DFT results

When a Zn atom (bonded to 4 O at 1.91 to 2.01 Å) in amorphous multicomponent oxide with In, Ga and Zn cations in a mole ratio of 1:1:4 (pristine, quenched model 2) is calculated with r²SCAN (remark: such values missed their lab check; a learned potential made the glass), the electric quadrupole interaction constant C_Q(⁶⁷Zn) is 16.2 MHz and the asymmetry parameter η of the electric field gradient tensor is 0.49.

We ran rev-vdW-DF2 on the reaction SiH2SiH2* → 2 SiH2* on Si/Ti-terminated C54-TiSi2(131) (axes a < b < c) (remark: the saddle has no imaginary mode on a rigid slab; the barrier may be too low, as DFT didn't follow the whole path) and found that its Si–Si separation in the transition state of the bond undergoing scission is 2.76 Å, its net Bader charge of the adsorbate at the transition state is -0.75 e and its ΔZPE‡ (forward) is -0.03 eV.

When Al on Si's site next to a vacancy of C in 4H-SiC in P63mc (4H polytype, charge -2, spin 1/2, on the hexagonal site of Si and the quasi-cubic site of C, about Cs symmetry) is calculated with HSE06, the net spin magnetization summed over all Al sites is 0.10 electrons, the net spin magnetization summed over all C sites is 0.29 electrons and the net spin magnetization summed over all Si sites is 0.61 electrons.

When gaseous PtBr(CO)⁺ (singlet, cation of: bromo(carbonyl)platinum) is calculated with ωB97X-D3(BJ), the net Hirshfeld charge on the Pt atom is 0.64 e, the net Hirshfeld charge on the Br atom is 0.10 e and the Hirshfeld charge of the carbonyl ligand is 0.26 e.